* Ba3MgFe2O9 (P-3m1, trigonal): DFT-r2SCAN maximum local spin moment 2.369 μB
* PtAg3 (I4/mmm, tetragonal), (100) face, 8.1 Å slab: DFT (LDA) vacuum work function 5.08 eV
* Rb2PuCl6 (P-3m1, trigonal): DFT-PBEsol maximum local spin moment 3.948 μB
* Y3Ge5 (P-62c, hexagonal), Lu_Y defect, 1 out of 12: DFT-HSE06 density of states within about 0.4 eV of the Fermi energy 0.240 states/eV per atom